crystal  case  theory  remark  result
clean ruthenium (0001) surface  reaction HfCl4 → HfCl3* + Cl* at a full inhibitor layer of trimethoxy(propyl)silane (bound by Si(nPr)(OMe)3 → SiC6H15O3* + ½ H2; 1.9 per nm²), in-plane cell area 1.57 nm², pressure of the gas 10 Pa  transition-state theory on rev-vdW-DF2//r2SCAN+rVV10  not checked against measurements; from a constrained structure, not a true saddle; the inhibitors move aside, over an unknown barrier; the top may be a constrained point on the way into the layer; with estimated vibrations  Arrhenius activation energy of the reaction from the adsorbed state (250 °C) 0.84 eV; log10 of the rate constant of the reaction from the adsorbed state in s⁻¹ (250 °C) 5.4; log10 of the reverse rate constant in s⁻¹ (250 °C) -3.1; log10 of the reaction probability per collision (250 °C) -5.3
OH-terminated amorphous HfO$_2$ (6.7 OH nm⁻²)  reaction O-H* + Ti(NMe2)4 → O-Ti(NMe2)3* + HNMe2 (Ti(NMe2)4 = tetrakis(dimethylamido)titanium), in-plane cell area 1.19 nm², pressure of the gas 10 Pa  transition-state theory on ωB97M-V//r2SCAN+rVV10  r2SCAN+rVV10 missed its lab check on sticking probabilities; includes a rearrangement of the surface; one patch of a glass that a learned potential made; other bonds change too  Arrhenius activation energy of the reaction from the adsorbed state (250 °C) 0.15 eV; log10 of the rate constant of the reaction from the adsorbed state in s⁻¹ (250 °C) 11.1
amorphous Si$_3$N$_4$ with 4.3 NH$_2$ and 4.3 NH per 100 Å² of surface  reaction N-H* + Ru(EtCp)2 → N-Ru(EtCp)* + EtCpH (Ru(EtCp)2 = bis(ethylcyclopentadienyl)ruthenium) at a full inhibitor layer of trichloro(propyl)silane (bound by Si(nPr)Cl3 + H* → SiC3H7Cl2* + HCl; 2.6 per nm²), in-plane cell area 1.16 nm², pressure of the gas 10 Pa  transition-state theory on r2SCAN+rVV10  not checked against measurements; a higher saddle may lie on the way; its edge-sharing tetrahedra may be unusually reactive; one patch of a glass that a learned potential made; the slab has a lower form; with estimated vibrations  Arrhenius activation energy of the reaction from the adsorbed state (250 °C) 4.08 eV; log10 of the prefactor of the reaction from the adsorbed state in s⁻¹ (250 °C) 12.9; log10 of the rate constant of the reaction from the adsorbed state in s⁻¹ (250 °C) -26.4; log10 of the reverse rate constant in s⁻¹ (250 °C) 2.5; log10 of the reaction probability per collision (250 °C) -37.6
OH-terminated amorphous SiO$_2$ (4.1 OH nm⁻²)  reaction O-H* + MoO2Cl2 → O-MoO2Cl* + HCl at a full inhibitor layer of butanoic acid (bound by nPrCOOH + OH* → C4H7O2* + H2O; 3.4 per nm²), less one molecule per cell,, in-plane cell area 1.45 nm², pressure of the gas 10 Pa  transition-state theory on ωB97M-V//r2SCAN+rVV10  not checked against measurements; one patch of a glass that a learned potential made; the slab has a lower form; with estimated vibrations  Arrhenius activation energy of the reaction from the adsorbed state (400 °C) 0.48 eV; log10 of the rate constant of the reaction from the adsorbed state in s⁻¹ (400 °C) 9.6; log10 of the reverse rate constant in s⁻¹ (400 °C) 10.9; log10 of the reaction probability per collision (400 °C) -2.6